{"formula": "SrAs3", "sg": "C2/m, #12", "case": "using the BaAs3 cell parameters", "xc": "HISS+SOC", "remark": "doubtful", "computed band gap [eV]": 0.40}
{"formula": "SrCuBi", "sg": "P6_3/mmc, #194", "xc": "HSE06", "computed band gap [eV]": 0.20}
{"formula": "MgCd2Sn2Se5", "sg": "R3m, #160", "xc": "r²SCAN+rVV10+SOC", "computed band gap [eV]": 0.00}
{"formula": "VNi2Zn", "sg": "P4/mmm", "xc": "r²SCAN", "computed band gap [eV]": 0.00}
{"formula": "K2PtS2", "sg": "Cmc21", "xc": "TM", "computed band gap [eV]": 1.36}
{"formula": "ScGaAlN3", "sg": "Imm2, #44", "case": "at 2.5 gigapascals", "xc": "evGW@r²SCAN", "computed band gap [eV]": 3.52}
{"formula": "MoNi2Si3", "sg": "R3m, #160", "xc": "r²SCAN", "computed band gap [eV]": 0.00}
{"formula": "B5N2P2As", "sg": "Cm, #8", "xc": "HSE06", "computed band gap [eV]": 0.86}
{"formula": "Zn4AsPN6", "sg": "Cm", "xc": "HSE06", "computed band gap [eV]": 3.53}
{"formula": "half-Heusler HfPdSn", "sg": "F-43m", "xc": "r²SCANh", "computed band gap [eV]": 0.82}
{"formula": "Cd4BeTe5", "sg": "R3m, #160", "case": "uniaxially strained by +1% along [0001]", "xc": "PBEsol", "computed band gap [eV]": 0.83}
{"formula": "GaBNAs", "sg": "P-6m2", "case": "at 2 GPa", "xc": "PBE0", "remark": "doubtful", "computed band gap [eV]": 0.72}
{"formula": "ordered TaAs0.5P0.5", "sg": "Imm2, #44", "xc": "LAK", "computed band gap [eV]": 0.00}
{"formula": "LiScAuGa", "sg": "F-43m", "xc": "r²SCANh", "computed band gap [eV]": 0.89}
{"formula": "LiAgAl2S4", "sg": "I-42m, #121", "xc": "LDA", "computed band gap [eV]": 2.18}
{"formula": "YbAgSb", "sg": "F-43m", "xc": "HSE06", "computed band gap [eV]": 0.32}
{"formula": "ordered Si0.125Ge0.875", "sg": "P-4m2, #115", "xc": "r²SCAN", "computed band gap [eV]": 0.50}
{"formula": "gamma'-MoC", "sg": "P63/mmc", "case": "at 8 GPa", "experiment": "MoC (phase not stated) at ambient pressure: band gap 0 eV (a metal, no gap)", "xc": "HISS", "computed band gap [eV]": 0.00}
{"formula": "Zr3VO", "sg": "Pm-3m", "xc": "PBEsol+DMFT", "computed band gap [eV]": 0.00}
{"formula": "ZnAl2GeO6", "sg": "R3, #146", "xc": "r²SCAN", "computed band gap [eV]": 4.32}
{"formula": "LaY2CuO6", "sg": "Pm, #6", "xc": "HSE06", "computed band gap [eV]": 2.22}
{"formula": "Al2NP", "sg": "Pmn2_1, #31", "case": "under biaxial strain of +1% in the (001) plane", "xc": "HSE06", "computed band gap [eV]": 1.08}
{"formula": "Rh3In4", "sg": "R-3m, #166", "xc": "HSE06", "computed band gap [eV]": 0.00}
{"formula": "ZnO", "sg": "I4cm, #108", "case": "under biaxial strain of -1.5% in the (110) plane", "experiment": "unstrained ZnO (P63mc): band gap 3.2 eV (300 K)", "xc": "HSE06", "computed band gap [eV]": 2.68}